Calculated properties

optB88-vdW//rev-vdW-DF2 predicts that splitting of chemisorbed CHC(CH)N into adsorbed CHCCH and a nitrogen adatom on Si-terminated CoSi2(111) (remark: the same calculation in rev-vdW-DF2 missed its lab check; the surface itself rearranges; a much lower path may exist) has an activation barrier from the adsorbed reactant of 1.62 eV.
optB88-vdW//r2SCAN+rVV10 predicts that the reaction O-[C3H9Si]* + Si2Cl6 → O-Si(SiCl3)Cl2* + [C3H9Si]Cl at a full inhibitor layer of (dimethylamino)trimethylsilane (bound by SiMe3(NMe2) + H* → SiC3H9* + C2H7N; 0.7 per nm²) on model SiOCH: methylated a-SiO2, 2.8 Si-CH3 nm⁻², 1.4 OH nm⁻² (lateral cell area: 1.45 nm²) (remark: not checked against measurements; one patch of a glass that a learned potential made; the slab may have a lower form) has a reaction energy (from the separated reactants to the adsorbed products) of -0.79 eV and a reaction energy (from the separated reactants to the separated products) of -0.39 eV.
rev-vdW-DF2//r2SCAN+rVV10 gives the ligand transfer F* + SiCl2(CH3)2 → Cl* + SiFCl(CH3)2, which hands Cl to a top In atom (originally bonded to 6 F) on InF3(01-12) slab (lateral cell area of 1.17 nm²) (remark: r2SCAN+rVV10 missed its lab check on barriers) an activation barrier (from the adsorbed state) of 0.17 eV, a transition-state energy (relative to the separated reactants) of -0.21 eV, a reverse barrier (from the adsorbed products) of 0.89 eV and an overall barrier (largest rise from any state to a later one, desorption included) of 0.32 eV.
hybrid DFT (HSE06) predicts that wurtzite-structure AlN containing 8.33 at.% lithium and 16.7 at.% silicon relative to total cations (zero stress, single Al36Si8Li4N48 SQS, monodomain state) (remark: not checked against measurements) has an elastic constant C11 of 381 GPa, an elastic constant C12 of 127 GPa, an elastic constant C13 of 99 GPa, an elastic constant C33 of 366 GPa and an elastic constant C44 of 117 GPa.
r2SCAN ΔSCF on r2SCAN+rVV10 geometries predicts that a surface Si atom (bonded to 3 Si, and to C of the adsorbate; 0.4 Å below the adsorbate-free surface's top heavy atom; one of 2 alike) beside intact adsorbed CH2 on unpassivated silicon (100) in the p(2×2) tilted-dimer structure (coverage = 0.85/nm2) has a core-level Si 2p3/2 binding energy (from the vacuum level of the adsorbate-free surface, calibrated to one measured line) of 104.08 eV, a core-level Si 2p3/2 binding-energy shift (relative to the substrate's own line) of -0.17 eV, an initial-state part of the Si 2p3/2 shift (relative to the substrate's own line) of -0.19 eV and a final-state (screening) part of the Si 2p3/2 shift (relative to the substrate's own line) of 0.02 eV.
ωB97M-V/SMD//B3LYP-D4 predicts that hydrolytic cleavage of the silicon–germanium bond of the SiGe model compound SiH2(OH)-Ge(SiH3)3 by H2O in an aqueous medium (associative route in pure H₂O, 3 explicit waters in addition to the reactants) (remark: this method missed its lab check; ωB97M-V's barriers for Ge and SiGe are far above those from measured etch rates) has a Gibbs energy barrier at 25 °C (largest rise from the reactants or any minimum reached first) of 55.1 kJ/mol and a log10 of the Eyring rate per bond in s⁻¹ (25 °C, in pure water) of 3.1.
scalar-relativistic r2SCAN predicts that an isolated pair of neutral Co and Cu atoms (lowest electronic state found, spin-unrestricted) has a net number of unpaired spins (0.25 Å apart) of 4, a net number of unpaired spins (0.3 Å apart) of 0.00, a net number of unpaired spins (0.35 Å apart) of 0.00, a net number of unpaired spins (0.4 Å apart) of 2, a net number of unpaired spins (0.45 Å apart) of 0.00 and a net number of unpaired spins (0.5 Å apart) of 2.
DFT (r2SCAN) gives an O atom (bonded to 2 In and 1 Zn at 1.96 to 2.07 Å) in low-density non-crystalline InGaZnO4 (mass density 5.53 g/cm³) (pristine, quenched model 8) (remark: such values missed their lab check; a learned potential made the glass) a quadrupole coupling C_Q of ¹⁷O of 5.06 MHz and a field-gradient asymmetry η of 0.41.
r2SCAN + Landauer transport gives Ti at the (10-12)[1-210] symmetric tilt boundary in hexagonal close-packed Ru (Ru-site substitution, solute areal density 2.92 nm⁻²) (remark: this method missed its lab check on pure metals' clean boundaries; may not be converged) a specific resistance added to the clean boundary's of 0.022 fΩ m², a specific resistance of 0.567 fΩ m², a mean electron reflection probability of 49.6 % and a Landauer conductance per area of 0.8759 ×10¹⁵ S/m².
PBEsol + Landauer transport gives the Σ3 (441)/(225)[1-10] asymmetric tilt grain boundary in CsCl-type RuAl (remark: the same calculation in r2SCAN missed its lab check on pure metals' clean boundaries) a specific resistance of 1.41 fΩ m², a mean electron reflection probability (incident from the (441) grain) of 66.0 %, a mean electron reflection probability (incident from the (225) grain) of 65.5 % and a Landauer conductance per area of 0.4667 ×10¹⁵ S/m².
DFT (r2SCAN) predicts that an O atom (neighbours Ga at 1.88 Å (which has 4 O), Ga at 1.91 Å (4 O), Zn at 1.97 Å (3 O); 5.93 Å from the defect) at an O vacancy holding one H (charge 0; as H on metal; the missing O was bonded to 2 Ga and 2 Zn; nearest metals Zn at 1.8 Å, Zn at 2.2 Å, Ga at 2.7 Å, Ga at 3.1 Å and Ga at 3.4 Å) in amorphous InGaZnO_x (In/Ga/Zn molar ratio 1/3/6) (remark: a learned potential made the glass; this form is never the stable one in HSE06) has a net s spin on the atom (in its PAW sphere) of 0.010 electrons and a net p spin on the atom (in its PAW sphere) of 0.054 electrons.
HSE06 (relaxed in HSE06) gives interstitial oxygen in amorphous indium gallium oxide (In:Ga = 1:2) (at a site where it rests at charge 0 as a peroxide ion, with O bonded to Ga at 1.95 Å, In at 2.31 Å, In at 2.54 Å, and O bonded to In at 2.19 Å, In at 2.22 Å, In at 2.49 Å, Fermi level at the conduction band minimum, against ½O2) (remark: a learned potential made the glass; not checked against measurements, and a related check on crystals missed; one site in one model) a formation energy (charge 0) of 1.08 eV, a formation energy (charge -1) of -0.43 eV and a formation energy (charge -2) of -1.81 eV.
rev-vdW-DF2 predicts that AlH2F on Mo(110) (remark: some starts fell apart, so it may be short-lived) has a zero-point energy change on adsorption of 0.04 eV, a net Bader charge on the adsorbate of -0.27 e, a work function change on adsorption (one adsorbate per 1.12 nm²) of 0.51 eV and a highest harmonic wavenumber of the adsorbate of 1499 cm-1.
HSE06 ΔSCF gives an O atom (bonded to 2 Si at 1.64 Å with an angle of 143°; 5.1 Å into the amorphous SiO2 from the interface) in a stack of m-ZrO2(001) on a-SiO2 (remark: atoms' shifts narrowly missed their lab check; one small model of the interface; includes this model's interface dipole) a core-level O 1s binding-energy shift (relative to the mean line inside the monoclinic ZrO2) of 2.17 eV.
transition-state theory on HSE06-D3(BJ)//r2SCAN+rVV10 gives the reaction Si2H6 → SiH2(SiH3)* + H* (opening one of the surface's Si-Ge bonds) on 2×1 reconstruction of the Si0.5Ge0.5 (100) surface terminated with one chlorine per dimerized atom (1.22 nm² supercell, gas pressure 10 Pa) (remark: r2SCAN+rVV10 missed its lab check on sticking probabilities; a lower path may exist; a lower, reacted state exists; one random arrangement of the alloy; with estimated vibrations) a log10 of the rate constant of the reaction from the adsorbed state in s⁻¹ (250 °C) of -6.8.
B2GP-PLYP-D3(BJ)//ωB97X-D3(BJ) gives the gas-phase DEA reaction NiBr(NH2) + e⁻ → Ni(NH2)⁻ + Br (remark: not checked against measurements; a ground state's spin is unsure) a thermochemical threshold energy at 0 K of 3.05 eV.